Relaxed structures from a DFT study of the reaction Al(CH3)2Cl* → Al(CH3)Cl* + CH3* on Al-terminated Al3Ti(110) precovered with 3.6 CH3CH(CH3)O per nm²

They can include metastable forms and reference structures, such as a clean host or a free molecule. Learned potentials proposed many of the starting structures, and made any amorphous part.

A slab (Al66C15H35O5Ti18), relaxed in rev-vdW-DF2 with the first 48 atoms held:
139
Lattice="10.842 0 0 -2.7105 12.9145 0 0 0 25" pbc="T T F"
Al 1.355 2.152 6
Al 4.066 2.152 6
Al 6.776 2.152 6
Al 9.487 2.152 6
Al -1.355 6.457 6
Al 1.355 6.457 6
Al 4.066 6.457 6
Al 6.776 6.457 6
Al -1.355 10.762 6
Al 1.355 10.762 6
Al 4.066 10.762 6
Al 6.776 10.762 6
Al 0 0 7.355
Ti 2.711 0 7.355
Al 5.421 0 7.355
Ti 8.132 0 7.355
Ti 0 4.305 7.355
Al 2.71 4.305 7.355
Ti 5.421 4.305 7.355
Al 8.132 4.305 7.355
Al 0 8.61 7.355
Ti 2.711 8.61 7.355
Al 5.421 8.61 7.355
Ti 8.131 8.61 7.355
Al 1.355 2.152 8.71
Al 4.066 2.152 8.71
Al 6.776 2.152 8.71
Al 9.487 2.152 8.71
Al -1.355 6.457 8.71
Al 1.355 6.457 8.71
Al 4.066 6.457 8.71
Al 6.776 6.457 8.71
Al -1.355 10.762 8.71
Al 1.355 10.762 8.71
Al 4.066 10.762 8.71
Al 6.776 10.762 8.71
Ti 0 0 10.066
Al 2.711 0 10.066
Ti 5.421 0 10.066
Al 8.132 0 10.066
Al 0 4.305 10.066
Ti 2.71 4.305 10.066
Al 5.421 4.305 10.066
Ti 8.132 4.305 10.066
Ti 0 8.61 10.066
Al 2.711 8.61 10.066
Ti 5.421 8.61 10.066
Al 8.131 8.61 10.066
Al 1.345 2.141 11.406
Al 9.495 2.135 11.397
Al 4.056 2.155 11.411
Al 6.783 2.152 11.407
Al -1.334 6.451 11.401
Al 4.042 6.465 11.41
Al 6.776 6.453 11.428
Al -1.361 10.762 11.42
Al 1.36 10.785 11.413
Al 4.065 10.787 11.41
Al 6.787 10.762 11.416
Al 1.358 6.465 11.463
Ti 8.132 0.011 12.745
Ti -0.007 4.268 12.683
Ti 8.132 8.597 12.713
Ti 2.721 8.658 12.712
Ti 2.715 0.016 12.761
Al 5.424 0.046 12.835
Ti 5.426 4.266 12.784
Al 8.131 12.894 12.818
Al 2.683 4.324 12.954
Al 8.152 4.309 13.005
Al 0.012 8.601 12.978
Al 5.425 8.609 13.025
Al 1.354 2.113 14.116
Al 4.058 2.143 14.073
Al 6.779 2.131 14.061
Al 9.457 2.131 14.082
Al 4.171 6.38 14.055
Al 6.785 6.453 14.078
Al 9.407 6.512 14.063
Al 1.375 10.825 14.125
Al 4.08 10.806 14.105
Al 6.728 10.845 14.092
Al -1.29 10.855 14.097
Al 1.329 6.439 14.245
O 2.839 6.778 15.347
O -0.046 2.005 15.447
O -0.137 6.265 15.448
O 8.139 10.622 15.382
O 2.749 11.033 15.476
H 5.592 0.136 15.955
H 9.898 4.434 15.993
H 3.779 8.488 16.023
H 8.373 8.638 15.957
H 10.484 0.067 16.131
H 1.323 8.773 16.3
H 1.515 4.335 16.413
C 8.194 9.615 16.448
C -0.441 5.28 16.498
C 3.175 7.673 16.468
H 6.041 9.352 16.481
C 2.811 12.083 16.493
H 1.982 0.767 16.633
C -0.156 1.065 16.565
H 4.961 11.945 16.709
H 0.66 12.109 16.665
H -0.542 9.97 16.809
H 8.582 1.518 16.862
H 8.529 6.269 16.977
H 4.933 6.506 16.983
C 1.929 8.282 17.076
C 0.827 4.772 17.153
C 6.867 9.57 17.178
C 1.161 1.026 17.316
C 4.057 11.883 17.334
C 1.541 12.067 17.32
C 9.517 1.482 17.443
C -1.489 9.944 17.369
C 9.439 5.917 17.488
C 4.027 6.905 17.466
H 1.307 7.536 17.585
H 1.348 5.57 17.695
H 6.664 10.528 17.68
H 1.387 1.998 17.776
H 2.228 9.045 17.81
H -1.638 10.923 17.848
H 4.035 10.899 17.831
H 9.692 2.476 17.884
H 0.565 3.99 17.879
H 3.47 6.063 17.901
H 6.888 8.773 17.939
H 1.477 11.16 17.94
H 4.224 0.031 17.984
H -0.931 6.772 17.997
H 1.123 0.267 18.113
H 4.121 12.664 18.107
H 9.137 5.18 18.248
H -1.398 9.178 18.154
H 9.383 0.758 18.262
H 4.341 7.576 18.281
